DFT results

1. S<sub>3</sub>SeSr<sub>4</sub> (C2/m, No. 12): G0W0 with spin-orbit coupling computed band gap 4.15 eV
2. C<sub>2</sub>NbTi (R-3m, No. 166), dilute Sn impurity: r²SCAN solution energy of Sn 4.43 eV, dissolution energy of tin at saturation 4.43 eV, change in crystal volume on incorporating a single tin impurity 3.5 Å³
3. Sc8C4N (C2/m): r²SCAN highest magnetic moment on any atom 0.04 μB, μ<sub>0M</sub> 0.06 T, magnitude of the spin polarisation of the Fermi-level density of states 50 %
4. GeLaPd<sub>2</sub>(2 0 1) slab (Pnma, No. 62): RPBE RPBE-calculated hydrogen adsorption energy ΔE_H* -0.38 eV
5. Ag<sub>16</sub>CuHg<sub>7</sub>O<sub>32</sub>Si<sub>8</sub> (P2, No. 3): r²SCAN density 7.26 g cm⁻³, energy relative to competing phases 70 meV atom⁻¹, cohesive energy E<sub>c</sub> 4.08 eV atom⁻¹
6. Cd<sub>3</sub>Cl<sub>2</sub>O<sub>2</sub> (P2<sub>1</sub>/c, No. 14): r²SCAN+rVV10 V/N 18.2 Å³ per atom
7. BeHgS<sub>2</sub> (I-42d, No. 122): r²SCAN+rVV10 E<sub>f</sub> -0.70 eV atom⁻¹
8. TiV2C3 (C2/m), (131) surface: the study of adsorption in HSE06 (starting from r²SCAN's structures) adsorption energy E<sub>ads</sub> of H at the HSE06 level -0.03 eV, adsorption energy E<sub>ads</sub> of N at the HSE06 level 0.09 eV, HSE06 adsorption energy difference ΔE_H* − ΔE_N* -0.129 eV
9. CaNb<sub>8</sub>O<sub>48</sub>Pb<sub>16</sub>Ti<sub>4</sub>Zn<sub>3</sub>(0 1 0) slab (Cm, No. 8): r²SCAN (remark: perhaps lowered by a distortion) surface energy per unit area 0.74 J m-2
10. Co<sub>3</sub>Pd<sub>5</sub>(0 0 1) slab (P4/mmm, No. 123): RPBE RPBE E<sub>ad</sub>(CO) -0.97 eV, RPBE E<sub>ad</sub>(COOH) -0.15 eV, difference in adsorption energies ΔΔE_ads(CO − COOH) at the RPBE level -0.82 eV
11. Zr3Pt4Sb4 (I-42m), (100) surface: r²SCAN DFT-r2SCAN adsorption energy of atomic hydrogen -0.65 eV, CO adsorption energy using the regularized-restored SCAN (r²SCAN) functional -1.60 eV, ΔE(H*) − ΔE(CO*) computed with r2SCAN 0.95 eV
12. Al<sub>3</sub>C<sub>8</sub>Nb<sub>12</sub> (P6<sub>3</sub>/mcm, No. 193), spin polarization neglected: r²SCAN density 6.94 g cm⁻³, cohesive energy E<sub>c</sub> 7.14 eV atom⁻¹, total DOS at the Fermi energy 0.263 per eV per atom
13. CuCd2GaSeS3 (Cm): r²SCAN ion-clamped dielectric constant (r²SCAN) 6.93
14. AlGa<sub>3</sub>P<sub>4</sub>(1 1 0) slab (P-43m, No. 215): r²SCAN surface energy per unit area 0.95 J m-2
15. Pd6Ag2S (Fm-3m): HSE E<sub>f</sub> -0.24 eV atom⁻¹
16. Ca4ReN4 (P-1), (011) surface: r²SCAN surface energy per unit area 0.74 J m-2